SevenNet-l3i5 (machine-learned potential) run on WMo3 in P2/m, +1.2% uniaxial strain along [001] finished: strain energy Es = 1.104 meV atom⁻¹, uniaxial stress (+ tensile, − compressive) = 1.873 GPa
DFT-LDA run on Li4AgCl5 in R-3m, ε_[11-20] = +2%, uniaxial finished: strain energy Es = 0.996 meV atom⁻¹, uniaxial stress (+ tensile, − compressive) = 0.966 GPa
GFN1-xTB (tight binding) run on ordered Al0.5Ga1.5O3 in Cm, ε_biax = +2% in the (010) plane, all other strains zero finished: strain energy Es = 7.571 meV atom⁻¹, average in-plane stress (σxx + σyy)/2 (tensile > 0) = 5.214 GPa
DFT-LDA run on RbLaF4 in R-3m, ε_biax = +1.6% in the (0001) plane, all other strains zero finished: strain energy Es = 3.114 meV atom⁻¹, average in-plane stress (σxx + σyy)/2 (tensile > 0) = 2.288 GPa
DFT (PBEsol) run on PtZnSeTe in P4/mmm, under uniaxial strain of +2.4% in the [110] direction, other dimensions fixed (remark: doubtful) finished: strain energy Es = 7.010 meV atom⁻¹
DFT (PBEsol) run on BiSbTe3, freestanding sheet, ε_biax = +4.5% in plane finished: strain energy Es = 26.74 meV atom⁻¹, mean in-plane stress (σxx + σyy)/2 (negative in compression) = 2.835 N/m
PET-OMat-S (machine-learned potential) run on TiVO4 in I-4m2, sheared by +4.5% between the [110] and [001] axes finished: strain energy Es = 3.130 meV atom⁻¹, shearing stress = 1.862 GPa
rigid-ion Morse (force field) run on MgZn2O3 in P63mc, +1.6% uniaxial strain along [1-100] finished: strain energy Es = 0.874 meV atom⁻¹, uniaxial stress (+ tensile, − compressive) = 1.505 GPa
PET-OMAD-S+D3(BJ) (machine-learned potential) run on ZnSO4 in Pnma, +0.8% uniaxial strain along [010] finished: strain energy Es = 0.214 meV atom⁻¹, uniaxial stress (+ tensile, − compressive) = 0.730 GPa
MEAM (force field) run on NiFe in Cm, ε_biax = +2% in the (001) plane finished: strain energy Es = 6.658 meV atom⁻¹, average in-plane stress (σxx + σyy)/2 (tensile > 0) = 4.543 GPa
CHGNet 0.3.0 (machine-learned potential) run on LaY3O6 in R3, -1.5% biaxial strain in the (0001) plane, other dimensions held finished: strain energy Es = 7.132 meV atom⁻¹, average in-plane stress (σxx + σyy)/2 (tensile > 0) = -4.996 GPa
PET-OMat-S (machine-learned potential) run on 4H-silicon carbide, ε_[0001] = -0.5%, uniaxial finished: strain energy Es = 0.446 meV atom⁻¹, uniaxial stress (+ tensile, − compressive) = -2.701 GPa